Within r2SCAN+rVV10, a short-circuited Ru(0001)/Hf0.5Zr0.5O2(111)/Ru(0001) capacitor with a polar Pca2_1 film (6 cation planes thick, ordered alloy, hcp Ru strained to fit the film, abrupt single-domain model, polarization counted from cubic fluorite, at the interface that the polarization points away from) (remark: not checked against measurements) is found to have a number of contacts from film Hf to electrode Ru, normalized by interface area of 15.5 per nm², a shortest distance from a film hafnium atom to an electrode ruthenium atom of 3.00 angstrom and an average length of interfacial contacts between Hf atoms of the film and Ru atoms of the electrode of 3.43 angstrom.